Computed values

* H-adsorbed TiN(100) (θ = 11.2 H/nm², initially adsorbate-free surface), simulation cell with a 0.71 nm² cross-section parallel to the surface: r2SCAN+rVV10 (remark: a rebuilt layer, which a real surface needn't reach) mean Bader charge on the unmodified surface, lifted N bonded to 3 added H -1.78 e, mean Bader charge of lifted surface N bonded to 3 H from the added atoms, after modification -1.17 e, mean intact N–Ti back-bond length prior to modification for a raised surface N atom that binds 3 added H 2.119 Å, mean bond length after surface treatment for the retained back bonds to titanium of a lifted surface nitrogen atom binding 3 added H 2.252 Å
* amorphous SiO2 with 4.1 OH per nm², reaction O-H* + WCl5 → O-WCl4* + HCl at a full inhibitor layer of acetic acid (bound by AcOH + OH* → C2H3O2* + H2O; 3.4 per nm²), 1.45 nm² cell: r2SCAN+rVV10 (remark: one patch of a glass that a learned potential made; the slab has a lower form) QTAIM charge of the reacting O atom at the transition state -1.46 e, QTAIM charge of the reacting H atom at the transition state 0.42 e, QTAIM charge of the reacting W atom at the transition state 2.38 e, QTAIM charge of the reacting Cl atom at the transition state -0.38 e